Computed values

| crystal | space group | method | result | experimental value |
|---|---|---|---|---|
| orthorhombic SiO$_2$ | Ibam | r2SCAN | r2SCAN gap without the coupling 6.44 eV | SiO2 (amorphous, fused silica): band gap = 9.0 eV (298 K) |
| orthorhombic GaRbGeSe$_3$ | Cmcm | r²SCAN+rVV10 shifted to the HSE06 gap | refractive index at long wavelengths 2.95; electronic permittivity 8.68; refractive index at 589 nm 2.84; birefringence at long wavelengths 0.854; birefringence at 589 nm 0.371; onset of direct absorption at 1 per μm 1.39 eV | - |